DFT results

[RPBE on rescaled r2SCAN geometries] Al₂Cu (I4/mcm), freestanding 1.12 nm thick membrane with (101) surface orientation, made, 18-atomic-layer slab, both surfaces Al-terminated, unrelaxed spacing of 0.34 Å to the subsurface Cu layer, ordered O adlayer (4.3 atoms/nm²) on the top surface, T = 300 K, transport along [010] (remark: not checked against measurements; for the clean film: partly reconstructed from the ideal cut): ballistic conductance normalised by that of the bare film for the same transport direction = 0.847